First-principles data

Zn3CdS4 (P-43m) by PET-OMat-S+D3(BJ) (machine-learned potential) -> alloy formation enthalpy from the F-43m parent compounds ZnS and CdS 15.35 meV atom⁻¹
ordered Zn0.25Cd0.75S (P-43m, #215) by WC (remark: doubtful: it includes the strain energy of another functional's geometry) -> alloy formation enthalpy from the F-43m parent compounds ZnS and CdS 9.512 meV atom⁻¹